Simulation summary

When IrMn [P4/mmm] (uniaxially strained by -3% along [110]) is calculated with LDA, the mean lateral strain ε_lat is 1.007 %. When La3Ti2N3O4 [I-4m2] (uniaxially strained by -2% along [110]) is calculated with PBE, the mean lateral strain ε_lat is 0.589 %.